First-principles data

Task: estimate the HSE06 with spin-orbit coupling where it matters, averaged at 300 K, over all directions result for orthorhombic Sc3InS6 (space group Fdd2) (carriers: holes).
Answer: avg. mh* at the HSE06 level 0.86 m_e

Task: estimate the r2SCAN meta-GGA result for the pyrochlore iridate Nd2Ir2O7(331) surface.
Answer: surface formation energy 1.42 J/m2

Task: estimate the DFT (PBEsol) result for the tetragonal Cu15CdGa4(113) surface (space group P4/mmm).
Answer: surface formation energy 1.45 J/m2

Q: What does r2SCAN meta-GGA give for a neutral nitrogen vacancy (VN) in rhombohedral Zr4CN3 (space group R-3m)?
A: The net moment change per monovacancy (ΔM_vac) is 0.00 μ_B.

Q: What does HSE06 hybrid DFT give for monoclinic Ge2VO6 (space group C2/c)?
A: The atomic volume is 12.6 Å^3/atom.

Task: estimate the r2SCAN meta-GGA result for interstitial sulfur (S_i) in B20 nickel monosilicide (space group P2_13).
Answer: excess volume of the cell with one added S atom over the pristine cell 53.9 Å³ and net spin moment change of the simulation cell after inserting one sulfur atom 0.00 μ_B

Q: What does r2SCAN meta-GGA give for orthorhombic Sc2TiPt3 (space group Immm)?
A: The compression modulus is 156 GPa.

Task: estimate the r2SCAN meta-GGA result for rhombohedral HgIn4Sb4Te (space group R3m).
Answer: density 5.99 g cm⁻³, decomposition energy ΔEd (compound minus competing phases) 3 meV per atom, cohesive energy 2.49 eV per atom and N(EF) 0.00 per eV per atom